With r2SCAN+rVV10//rev-vdW-DF2, we obtain for the reaction 1/2 [CoCl2]2(g) + 3 SiH4(g) → CoSi2(s) + SiCl2(g) + 6 H2(g) (remark: this method missed its lab check, putting depositions too far uphill) an E_elec(products) − E_elec(reactants) of -1.74 eV, a free energy change of the reaction at 200 °C, 1 bar of each gas of -3.61 eV, a free energy change of the reaction at 300 °C, 1 bar of each gas of -3.96 eV and a free energy change of the reaction at 400 °C, 1 bar of each gas of -4.31 eV.